First-principles data

ScHfN2 (scandium hafnium nitride) in P4/mmm, no. 123, vanadium atom occupying a Hf lattice site, 1-in-8 replacement
functional: HSE06
mean density of states in a window of roughly ±0.4 eV centred on E_F: 0.139 states/eV per atom
spin polarization P close to the Fermi level: -7.26 %
M_tot per cell: 2.714 μ_B
maximum site-projected spin moment: 2.146 μ_B